Computed values

1. Y₄PdGa₁₂ (Im3̄m, #229), structure optimized with r2SCAN: r2SCAN + Boltzmann transport with a constant mean free path (remark: this method missed its lab check; the bands' parts of the mean Hall coefficient nearly cancel, so unequal scattering could change even its sign) ordinary Hall effect (OHE) coefficient at 295 K (weak field, negative for electrons) 7.13 ×10⁻¹⁰ m³/C
2. WNiP₂ (P6₃/mmc, #194): r2SCAN + Boltzmann transport with electron-phonon scattering (remark: this method missed its lab check on Hall coefficients for a constant mean free path) normal Hall coefficient at 295 K (low field along a, negative for n-type conduction) 3.68 ×10⁻¹⁰ m³/C, low-field ordinary Hall coeff. (295 K, B ∥ c, n-type negative) -9.98 ×10⁻¹⁰ m³/C, orientationally averaged weak-field ordinary Hall coefficient at 295 K -0.873 ×10⁻¹⁰ m³/C
3. Ca₂Cu₂Ga (Immm, #71), structure optimized with r2SCAN, axes chosen so that c > b > a: LAK + Boltzmann transport with a constant mean free path (remark: the same calculation in r2SCAN missed its lab check; the mean Hall coefficient's sign depends on the scattering that is assumed; so anisotropic that a polycrystal's value can lie far from the mean) normal Hall coefficient at 295 K (low field along a, negative for n-type conduction) -2.86 ×10⁻¹⁰ m³/C, ordinary low-field Hall coefficient RH for B ∥ b at 295 K (negative for electrons) 2.64 ×10⁻¹⁰ m³/C, low-field ordinary Hall coeff. (295 K, B ∥ c, n-type negative) 3.56 ×10⁻¹⁰ m³/C, orientationally averaged weak-field ordinary Hall coefficient at 295 K 1.11 ×10⁻¹⁰ m³/C
4. InP₃ (R3̄m, #166), structure optimized with r2SCAN: r2SCAN with spin–orbit coupling + Boltzmann transport with a constant mean free path (remark: the same calculation in r2SCAN missed its lab check; the mean Hall coefficient's sign depends on the scattering that is assumed) normal Hall coefficient at 295 K (low field along a, negative for n-type conduction) 14.9 ×10⁻¹⁰ m³/C, low-field ordinary Hall coeff. (295 K, B ∥ c, n-type negative) 17.7 ×10⁻¹⁰ m³/C, orientationally averaged weak-field ordinary Hall coefficient at 295 K 15.8 ×10⁻¹⁰ m³/C
5. Cu₂HgSnTe₄ (I4̄2m, #121), structure optimized with r2SCAN: PBEsol + Boltzmann transport with a constant mean free path (remark: the same calculation in r2SCAN missed its lab check; without dispersion, so weakly bound layers or chains may lie too far apart; its Fermi surface is small, so slight doping could change this greatly; it has a gap, or nearly one, in some functional, so may be no metal) normal Hall coefficient at 295 K (low field along a, negative for n-type conduction) 60.1 ×10⁻¹⁰ m³/C, low-field ordinary Hall coeff. (295 K, B ∥ c, n-type negative) -89.0 ×10⁻¹⁰ m³/C, orientationally averaged weak-field ordinary Hall coefficient at 295 K 10.4 ×10⁻¹⁰ m³/C
6. alpha-Al₃Y, structure optimized with r2SCAN: LAK + Boltzmann transport with a constant relaxation time (remark: the same calculation in r2SCAN missed its lab check on Hall coefficients for a constant mean free path; so anisotropic that a polycrystal's value can lie far from the mean) normal Hall coefficient at 295 K (low field along a, negative for n-type conduction) 4.15 ×10⁻¹⁰ m³/C, low-field ordinary Hall coeff. (295 K, B ∥ c, n-type negative) 2.66 ×10⁻¹⁰ m³/C, orientationally averaged weak-field ordinary Hall coefficient at 295 K 3.65 ×10⁻¹⁰ m³/C
7. La₃Nb₂N₆ (I4/mmm, #139), structure optimized with r2SCAN: r2SCAN with spin–orbit coupling + Boltzmann transport with a constant relaxation time (remark: the same calculation in r2SCAN missed its lab check on Hall coefficients for a constant mean free path; so anisotropic that a polycrystal's value can lie far from the mean; numerically unsure, as it hardly conducts in one direction) normal Hall coefficient at 295 K (low field along a, negative for n-type conduction) -5.95 ×10⁻¹⁰ m³/C, low-field ordinary Hall coeff. (295 K, B ∥ c, n-type negative) -11.8 ×10⁻¹⁰ m³/C, orientationally averaged weak-field ordinary Hall coefficient at 295 K -7.91 ×10⁻¹⁰ m³/C
8. TaIrSi (Pnma), r2SCAN structure, axes b < a < c: PBEsol + Boltzmann transport with a constant relaxation time (remark: the same calculation in r2SCAN missed its lab check on Hall coefficients for a constant mean free path; a component's sign depends on the scattering that is assumed) normal Hall coefficient at 295 K (low field along a, negative for n-type conduction) -4.55 ×10⁻¹⁰ m³/C, ordinary low-field Hall coefficient RH for B ∥ b at 295 K (negative for electrons) 0.759 ×10⁻¹⁰ m³/C, low-field ordinary Hall coeff. (295 K, B ∥ c, n-type negative) -19.1 ×10⁻¹⁰ m³/C, orientationally averaged weak-field ordinary Hall coefficient at 295 K -7.63 ×10⁻¹⁰ m³/C
9. CaCdPb (P6̄2m, #189), structure optimized with r2SCAN: r2SCAN with spin–orbit coupling + Boltzmann transport with a constant mean free path (remark: the same calculation in r2SCAN missed its lab check; a component's sign depends on the scattering that is assumed) normal Hall coefficient at 295 K (low field along a, negative for n-type conduction) -26.3 ×10⁻¹⁰ m³/C, low-field ordinary Hall coeff. (295 K, B ∥ c, n-type negative) -2.79 ×10⁻¹⁰ m³/C, orientationally averaged weak-field ordinary Hall coefficient at 295 K -18.5 ×10⁻¹⁰ m³/C
10. LiRh₃ (Imm2, #44), r²SCAN geometry, a < c < b setting: LAK + Boltzmann transport with a constant mean free path (remark: the same calculation in r2SCAN missed its lab check; so anisotropic that a polycrystal's value can lie far from the mean) normal Hall coefficient at 295 K (low field along a, negative for n-type conduction) 0.697 ×10⁻¹⁰ m³/C, ordinary low-field Hall coefficient RH for B ∥ b at 295 K (negative for electrons) 0.681 ×10⁻¹⁰ m³/C, low-field ordinary Hall coeff. (295 K, B ∥ c, n-type negative) 1.34 ×10⁻¹⁰ m³/C, orientationally averaged weak-field ordinary Hall coefficient at 295 K 0.906 ×10⁻¹⁰ m³/C
11. Nb₄CoSi (P4/mcc, #124), structure optimized with r2SCAN: HSE06 + Boltzmann transport with a constant mean free path (remark: the same calculation in r2SCAN missed its lab check; a component's sign depends on the scattering that is assumed) normal Hall coefficient at 295 K (low field along a, negative for n-type conduction) 2.39 ×10⁻¹⁰ m³/C, low-field ordinary Hall coeff. (295 K, B ∥ c, n-type negative) 3.00 ×10⁻¹⁰ m³/C, orientationally averaged weak-field ordinary Hall coefficient at 295 K 2.59 ×10⁻¹⁰ m³/C
12. AuAl (P21/m), r2SCAN structure, axes b < a < c: r2SCAN + Boltzmann transport with a constant mean free path (remark: this method missed its lab check; a component's sign depends on the scattering that is assumed; the bands' parts of the mean Hall coefficient nearly cancel, so unequal scattering could change even its sign; so anisotropic that a polycrystal's value can lie far from the mean) orientationally averaged weak-field ordinary Hall coefficient at 295 K 0.607 ×10⁻¹⁰ m³/C
13. YB12 (Fm-3m), r2SCAN structure: LAK + Boltzmann transport with a constant mean free path (remark: the same calculation in r2SCAN missed its lab check) ordinary Hall effect (OHE) coefficient at 295 K (weak field, negative for electrons) -4.74 ×10⁻¹⁰ m³/C
14. HfRhSi (Pnma, #62), crystal structure from r2SCAN, cell edges b, a, c in order of increasing length: LAK + Boltzmann transport with a constant relaxation time (remark: the same calculation in r2SCAN missed its lab check on Hall coefficients for a constant mean free path; a component's sign depends on the scattering that is assumed) normal Hall coefficient at 295 K (low field along a, negative for n-type conduction) -0.046 ×10⁻¹⁰ m³/C, ordinary low-field Hall coefficient RH for B ∥ b at 295 K (negative for electrons) 2.55 ×10⁻¹⁰ m³/C, low-field ordinary Hall coeff. (295 K, B ∥ c, n-type negative) 1.28 ×10⁻¹⁰ m³/C, orientationally averaged weak-field ordinary Hall coefficient at 295 K 1.26 ×10⁻¹⁰ m³/C
15. LiPd₂Sn (Fm3̄m, #225): RPBE + Boltzmann transport with electron-phonon scattering (remark: the same calculation in r2SCAN missed its lab check on Hall coefficients for a constant mean free path; the lattice has imaginary phonons at 295 K in one or more functionals) ordinary Hall effect (OHE) coefficient at 295 K (weak field, negative for electrons) 0.383 ×10⁻¹⁰ m³/C, Hall mobility limited by electron-phonon scattering at T = 295 K 3.8 cm² V⁻¹ s⁻¹
16. K3Hg11 (Immm), r2SCAN structure, axes a < b < c: PBEsol + Boltzmann transport with a constant relaxation time (remark: the same calculation in r2SCAN missed its lab check on Hall coefficients for a constant mean free path; the mean Hall coefficient's sign depends on the scattering that is assumed) normal Hall coefficient at 295 K (low field along a, negative for n-type conduction) -7.70 ×10⁻¹⁰ m³/C, ordinary low-field Hall coefficient RH for B ∥ b at 295 K (negative for electrons) 0.847 ×10⁻¹⁰ m³/C, low-field ordinary Hall coeff. (295 K, B ∥ c, n-type negative) 0.126 ×10⁻¹⁰ m³/C, orientationally averaged weak-field ordinary Hall coefficient at 295 K -2.24 ×10⁻¹⁰ m³/C
17. Y5Si3H (P63/mcm), r2SCAN structure: r2SCAN with spin–orbit coupling + Boltzmann transport with a constant mean free path (remark: the same calculation in r2SCAN missed its lab check; a lower, magnetic state may exist; the mean Hall coefficient's sign depends on the scattering that is assumed; so anisotropic that a polycrystal's value can lie far from the mean) normal Hall coefficient at 295 K (low field along a, negative for n-type conduction) -9.47 ×10⁻¹⁰ m³/C, low-field ordinary Hall coeff. (295 K, B ∥ c, n-type negative) 28.2 ×10⁻¹⁰ m³/C, orientationally averaged weak-field ordinary Hall coefficient at 295 K 3.10 ×10⁻¹⁰ m³/C
18. BaPdSn₃ (I4mm, #107), structure optimized with r2SCAN: LAK + Boltzmann transport with a constant relaxation time (remark: the same calculation in r2SCAN missed its lab check on Hall coefficients for a constant mean free path; a component's sign depends on the scattering that is assumed) normal Hall coefficient at 295 K (low field along a, negative for n-type conduction) 3.04 ×10⁻¹⁰ m³/C, low-field ordinary Hall coeff. (295 K, B ∥ c, n-type negative) 5.72 ×10⁻¹⁰ m³/C, orientationally averaged weak-field ordinary Hall coefficient at 295 K 3.93 ×10⁻¹⁰ m³/C
19. InTaS₂ (P6̄m2, #187), structure optimized with r2SCAN: HSE06 + Boltzmann transport with a constant relaxation time (remark: the same calculation in r2SCAN missed its lab check on Hall coefficients for a constant mean free path; a component's sign depends on the scattering that is assumed; so anisotropic that a polycrystal's value can lie far from the mean) normal Hall coefficient at 295 K (low field along a, negative for n-type conduction) 3.70 ×10⁻¹⁰ m³/C, low-field ordinary Hall coeff. (295 K, B ∥ c, n-type negative) 0.145 ×10⁻¹⁰ m³/C, orientationally averaged weak-field ordinary Hall coefficient at 295 K 2.52 ×10⁻¹⁰ m³/C
20. LaRhSi3 (I4mm), r2SCAN structure: HSE06 + Boltzmann transport with a constant relaxation time (remark: the same calculation in r2SCAN missed its lab check on Hall coefficients for a constant mean free path) normal Hall coefficient at 295 K (low field along a, negative for n-type conduction) 1.09 ×10⁻¹⁰ m³/C, low-field ordinary Hall coeff. (295 K, B ∥ c, n-type negative) 4.06 ×10⁻¹⁰ m³/C, orientationally averaged weak-field ordinary Hall coefficient at 295 K 2.08 ×10⁻¹⁰ m³/C
21. La₂CCl (R3̄m, #166): RPBE + Boltzmann transport with electron-phonon scattering (remark: the same calculation in r2SCAN missed its lab check on Hall coefficients for a constant mean free path; so anisotropic that a polycrystal's value can lie far from the mean) normal Hall coefficient at 295 K (low field along a, negative for n-type conduction) -4.90 ×10⁻¹⁰ m³/C, low-field ordinary Hall coeff. (295 K, B ∥ c, n-type negative) -4.22 ×10⁻¹⁰ m³/C, orientationally averaged weak-field ordinary Hall coefficient at 295 K -4.67 ×10⁻¹⁰ m³/C, lattice-scattering-limited Hall mobility at 295 K based on averages over directions 8.7 cm² V⁻¹ s⁻¹
22. Lu2Ni3Si5 (Ibam), r2SCAN structure, axes c < a < b: r2SCAN + Boltzmann transport with a constant relaxation time (remark: this method missed its lab check on Hall coefficients for a constant mean free path) normal Hall coefficient at 295 K (low field along a, negative for n-type conduction) 10.1 ×10⁻¹⁰ m³/C, ordinary low-field Hall coefficient RH for B ∥ b at 295 K (negative for electrons) 9.34 ×10⁻¹⁰ m³/C, low-field ordinary Hall coeff. (295 K, B ∥ c, n-type negative) 13.7 ×10⁻¹⁰ m³/C, orientationally averaged weak-field ordinary Hall coefficient at 295 K 11.0 ×10⁻¹⁰ m³/C
23. Lu3Ni8Al (P63/mmc), r2SCAN structure: r2SCAN with spin–orbit coupling + Boltzmann transport with a constant relaxation time (remark: the same calculation in r2SCAN missed its lab check on Hall coefficients for a constant mean free path) normal Hall coefficient at 295 K (low field along a, negative for n-type conduction) -3.87 ×10⁻¹⁰ m³/C, low-field ordinary Hall coeff. (295 K, B ∥ c, n-type negative) 12.1 ×10⁻¹⁰ m³/C, orientationally averaged weak-field ordinary Hall coefficient at 295 K 1.44 ×10⁻¹⁰ m³/C
24. vulcanite CuTe (Pmmn, #59), structure optimized with r2SCAN, axes chosen so that c > b > a: HSE06 + Boltzmann transport with a constant relaxation time (remark: the same calculation in r2SCAN missed its lab check on Hall coefficients for a constant mean free path; without dispersion, so weakly bound layers or chains may lie too far apart; the lattice has imaginary phonons at 295 K in one or more functionals; so anisotropic that a polycrystal's value can lie far from the mean; numerically unsure, as it hardly conducts in one direction) normal Hall coefficient at 295 K (low field along a, negative for n-type conduction) -0.917 ×10⁻¹⁰ m³/C, ordinary low-field Hall coefficient RH for B ∥ b at 295 K (negative for electrons) -3.65 ×10⁻¹⁰ m³/C, low-field ordinary Hall coeff. (295 K, B ∥ c, n-type negative) 1.11 ×10⁻¹⁰ m³/C, orientationally averaged weak-field ordinary Hall coefficient at 295 K -1.15 ×10⁻¹⁰ m³/C